Computed values

Q: What does rVV10 give for Ge1 Sc2 Te4 (space group R3̄m) (+1.5% biaxial strain parallel to (0001), zero out-of-plane strain) (remark: without LO-TO splitting)?
A: The top optical phonon is 223 cm⁻¹.

Task: estimate the PET-MAD-S 1.6 (machine-learned potential) result for Al1 Sr1 (space group Cmcm).
Answer: energy of formation -0.23 eV per atom

Task: estimate the DFT (PBEsol) result for Al2 Rh1 S6 Sc1 (space group R3̄).
Answer: elastic constant C33 116.9 GPa, elastic constant C44 53.60 GPa, highest zone-centre vibration of the computed cell 391.1 cm⁻¹, energy of mixing from RhAl3S6 and RhSc3S6 in the R-3 structure 26.60 meV/atom, Poisson's ratio (Hill average) 0.253 and longitudinal speed of sound in a polycrystal 6.315 km/s

Q: What does SCAN+rVV10 give for Ca2 Mg1 N1 P1 (space group P4/mmm)?
A: The volume is 18.6 Å³ per atom.

Task: estimate the hybrid DFT (HSE06) result for Au2 Mo1 Ru2 Ta1 (space group Amm2).
Answer: density of states within about 0.4 eV of the Fermi level 0.443 states/eV per atom

Q: What does SCAN give for Cu1 Sr2 (space group I4/mcm) (at the lattice parameters of Sr₂Au)?
A: The density of states within about 0.2 eV of the Fermi level is 0.790 states/eV per atom.

Q: What does DFT-LDA give for Ga3 In1 P1 Sb3 (space group Pmm2)?
A: The volume is 26.9 Å³ per atom.

Task: estimate the DFT (r2SCAN) result for Al3 Au1 Ru2 (space group P4/mmm) (remark: doubtful).
Answer: electron-phonon coupling constant λ 0.173

Task: estimate the DFT (PBEsol) result for W2Pt (space group I4/mcm).
Answer: bulk modulus 303 GPa

Q: What does hybrid DFT (HSE06) give for Br1 La3 O4 (space group P4/mmm)?
A: The calculated smallest direct gap is 4.211 eV.

Q: What does SevenNet-0 (machine-learned potential) give for La1 Mo2 N6 Y1 (space group Amm2) (under biaxial strain of -1.5% in the (010) plane)?
A: The volume is 14.4 Å³ per atom.

Q: What does DFT (r2SCAN) give for In1 Nb1 Pb1 (space group Cmcm)?
A: The density is 10.40 g/cm³, the mean distance to the nearest neighbour is 2.918 Å, the lattice constant a is 4.046 Å, the lattice constant b is 15.83 Å, the lattice constant c is 4.135 Å and the mean distance from the Pb site to its 12 nearest neighbours is 3.228 Å.

Task: estimate the hybrid DFT (HSE06) result for YSH (space group P63/mmc) (+1% biaxial strain in the (11-20) plane).
Answer: volume 15.2 Å³ per atom

Q: What does HISS give for Ca1 F6 Mg1 Rb2 (space group Fm3̄m)?
A: The mean electron mass is 0.49 electron masses.

Q: What does DFT (PBEsol) give for KIrS2 (space group R3m) (+1.5% uniaxial strain along [0001])?
A: The volume is 19.9 Å³ per atom.

Task: estimate the DFT (PBEsol) result for Al1 Ga1 N2 (space group R3m) (under biaxial strain of +3.6% in the (0001) plane).
Answer: energy relative to the unstrained cell 37.10 meV/atom and mean in-plane stress, positive in tension 14.59 GPa